First-principles data

Formula, System, Functional, Remark, Al 2p3/2 CLS relative to the substrate component [eV]
clean RuAl(110), "surface Al atom (bonded to 6 Ru and 3 Al, and to S of the adsorbate; level with the adsorbate-free surface's top heavy atom) beside reacted COS (split into CO (on Ru) and S (on Al and Ru)), θ = 1.00 nm⁻²", RPBE ΔSCF on r2SCAN+rVV10 geometries, "its lab check passed, but had no case like this; other products may be lower", 0.67
amorphous Al2O3 with 7.2 F per nm², "surface Al atom (bonded to F and 4 O, and to Cl of the adsorbate; 1.8 Å below the adsorbate-free surface's top heavy atom) beside intact adsorbed SiMe3Cl, coverage 0.90 per nm²", PBEsol ΔSCF on r2SCAN+rVV10 geometries, "its lab check passed, but had no case like this; one small patch, and a learned potential made the glass; the surface is metastable, as it has a lower form", 0.60
"AlN(0001), with three F for every four top Al atoms", "surface Al atom (bonded to 3 N, and to Cl of the adsorbate; 1.7 Å below the adsorbate-free surface's top heavy atom; one of 2 alike) beside intact adsorbed HfCl4, coverage 1.00 per nm²", HSE06 ΔSCF on r2SCAN+rVV10 geometries, "its lab check passed, but had no case like this; the slab has an unscreened polarization field; the slab's own field lowers the top's lines by roughly 0.55 eV against the substrate's; a bond of the surface opens", 0.33
bare NiAl(110), "surface Al atom (bonded to 6 Ni and 4 Al, and to Cl of the adsorbate; level with the adsorbate-free surface's top heavy atom; one of 3 alike) beside reacted PCl3 (split into P (on Al and Ni) and 3 × Cl (on Al and Ni)), coverage 1.08 per nm²", RPBE ΔSCF on r2SCAN+rVV10 geometries, "its lab check passed, but had no case like this; other products may be lower", 0.35